{"compound": "PtNiCu2", "space_group": "C2/m", "method": "PBEsol", "density of states within about 0.2 eV of the Fermi level [states/eV per atom]": 0.632}
{"compound": "(10-10)-oriented CN2Ti3 surface", "space_group": "P-3m1, No. 164", "system": "7.9 Å film", "method": "r²SCAN", "density of states within about 0.2 eV of the Fermi level [states/eV per atom]": 0.390}
{"compound": "ThSi2", "space_group": "I41/amd", "system": "(110) surface, 7.2 Å film", "method": "LDA", "density of states within about 0.2 eV of the Fermi level [states/eV per atom]": 0.534}
{"compound": "RuPd4AlI2", "space_group": "I4/mmm", "system": "sheet, 1 layer", "method": "PBE", "density of states within about 0.2 eV of the Fermi level [states/eV per atom]": 0.841}
{"compound": "(110)-oriented Ga2LiPd surface", "space_group": "Fm-3m, No. 225", "system": "4.4 Å film", "method": "rev-vdW-DF2", "density of states within about 0.2 eV of the Fermi level [states/eV per atom]": 0.350}
{"compound": "(101)-oriented GeSbZr surface", "space_group": "P4/nmm, No. 129", "system": "13.8 Å film", "method": "PBEsol", "density of states within about 0.2 eV of the Fermi level [states/eV per atom]": 0.360}
{"compound": "LiMnAs", "space_group": "P4/nmm", "system": "(100) surface, 9.6 Å film", "method": "PBE", "remark": "not the ground state", "density of states within about 0.2 eV of the Fermi level [states/eV per atom]": 0.472, "spin polarisation near the Fermi level [%]": -0.15, "largest spin moment on one atom [μB]": 2.920}
{"compound": "(11-20)-oriented HfScSi surface", "space_group": "P6_3/mmc, No. 194", "system": "4.7 Å film", "method": "PBEsol", "density of states within about 0.2 eV of the Fermi level [states/eV per atom]": 1.240}
{"compound": "Mg2Pb", "system": "(110)-cut slab, about 10 Å thick, with Cd for the outermost Pb", "method": "PBE", "density of states within about 0.2 eV of the Fermi level [states/eV per atom]": 0.539}
{"compound": "MnP-type TeZr", "space_group": "Pnma, No. 62", "method": "PBE", "density of states within about 0.2 eV of the Fermi level [states/eV per atom]": 0.407}
{"compound": "(100)-oriented Al3NiRu2 surface", "space_group": "Cmmm, No. 65", "system": "8.2 Å film", "method": "PBE", "density of states within about 0.2 eV of the Fermi level [states/eV per atom]": 0.625}
{"compound": "C2NbV", "space_group": "P-6m2, No. 187", "method": "r²SCAN", "density of states within about 0.2 eV of the Fermi level [states/eV per atom]": 0.479, "mean Fermi velocity [10⁵ m/s]": 4.340}
{"compound": "(001)-oriented Nb surface", "system": "11.4 Å film", "method": "r2SCAN+SOC", "density of states within about 0.2 eV of the Fermi level [states/eV per atom]": 1.125}
{"compound": "In", "system": "(0001) film, about 14 Å thick, with Al for the outermost In", "method": "LDA", "density of states within about 0.2 eV of the Fermi level [states/eV per atom]": 0.429}
{"compound": "(010)-oriented CGe2Si2Sn surface", "space_group": "Imm2, No. 44", "system": "7.7 Å film", "method": "vdW-DF-cx", "density of states within about 0.2 eV of the Fermi level [states/eV per atom]": 0.402}
{"compound": "(100)-oriented Ge2HfSc2Sr surface", "space_group": "I4mm, No. 107", "system": "6.3 Å film", "method": "PBE", "density of states within about 0.2 eV of the Fermi level [states/eV per atom]": 1.186}